We ran HSE06 on Li₃NbS₂Se₂ (space group Cc) (Cc ordered phase, 67% dissimilar pairs) (remark: doubtful: a label or description may not fit the structure that was computed) and found that its calculated band gap is 3.41 eV.